Computed values

* (11-20) CaSrNF surface (space group #160), 7.2 Å film: HSE E_vac − E_VBM 2.89 eV
* Sn3Ni2, thin (0001)-oriented layer, about 11 Å thick, with Au for the outermost Ni: HSE theoretical band-gap energy 0.00 eV
* Cu2STe (space group I-42d), (110) surface, 5.8 Å film: BEEF-vdW surface energy 0.38 J/m2
* Cu2NbZr3 (space group #123), neutral V_Nb defect, 24-atom cell, from the pure elements: SOGGA11 (remark: doubtful: it includes the strain energy of another functional's geometry) E_f 0.72 eV
* CdAt2 (space group R-3m), sheet, 4 layers: HSE06+D3 average nearest-neighbour interatomic distance 3.087 Å, vertical distance between the top and bottom atoms 25.25 Å, average spacing between neighboring layers 7.229 Å
* Zr3La4O12 (space group #148), N_O defect (4-fold site), 1 in 24: r²SCAN lattice parameter a 5.859 Å, c 26.71 Å, mean nearest-neighbor distance d_NN of the dopant site 2.142 Å, ΔV_atom/V_atom 0.533 %
* Cd8SSe2Te5 (space group Pmm2), I substituting for Te (site 1 of 3), 1 in 10: LDA theoretical widest gap in the density of states around E_F 0.350 eV, theoretical E_LUMO − E_HOMO 0.000 eV
* Ni4Co3Fe3 (space group #156), Cu_Ni defect (next to 3 Fe and 9 Ni), 25% Cu: rVV10 D(E) averaged from about 0.4 eV below to about 0.4 eV above E_F 1.127 states/eV per atom, spin polarisation of the electronic states near the Fermi level -33.20 %, net spin magnetic moment per cell 13.32 μ_B, maximum local spin moment 2.180 μ_B
* WTi2Ge2 (space group #127), Hf_Ti defect, 1 in 12: r2SCAN+rVV10 D(E) averaged from about 0.4 eV below to about 0.4 eV above E_F 0.404 states/eV per atom
* (010) Hf2YCa3As6 surface (space group #12), 17.8 Å film: GGA-PBEsol WF 4.53 eV
* Sn4Ir4Sr3 (space group #121), neutral V_Sn defect, 33-atom cell, from the pure elements: GGA-PBEsol E_f 3.09 eV
* Hf2Ta3Mo3C8 (space group P1), neutral Mo-on-Ta antisite (site 2 of 3), 32-atom cell, from the pure elements: r²SCAN E_f 1.62 eV
* (100) InNi2U2 surface (space group #127), 7.4 Å film: BEEF-vdW (remark: doubtful: it includes the strain energy of another functional's geometry) surface energy 1.56 J/m2
* Zr3HfY3LaO14 (space group #166): SevenNet-0 (machine-learned potential) elastic stiffness coefficient c44 84.99 GPa, largest normal-mode wavenumber at the simulation cell's Brillouin-zone center 762.2 1/cm, ΔH_mix relative to LaY3Hf4O14 (R-3m) and LaY3Zr4O14 (R-3m) -1.001 meV/atom, ν (Hill average) 0.287, polycrystalline longitudinal elastic wave velocity v_l 6.714 km/s, polycrystalline shear wave velocity 3.671 km/s
* ZrNiBi (space group F-43m), Pt substituting for Ni, 1 in 8: HSE substitution energy -0.72 eV
* (110) InNb5 surface (space group #123), 9.6 Å film: HSE D(E) averaged from about 0.2 eV below to about 0.2 eV above E_F 0.819 states/eV per atom